Calculations on the gas-phase dissociative electron attachment e⁻ + AsMe2(NEtMe) → AsMe(NEtMe)⁻ + CH3 with ωB97M-V//ωB97X-D3(BJ) (remark: not checked against measurements) yield a thermochemical threshold energy at 0 K of 1.91 eV.
With CCSD(T)//ωB97X-D3(BJ), we obtain for the gas-phase dissociative ionization e⁻ + SiCl2(OSiMe3) → SiCl2⁺ + OSiMe3 + 2 e⁻ (remark: not checked against measurements) a thermochemical threshold energy at 0 K of 13.57 eV.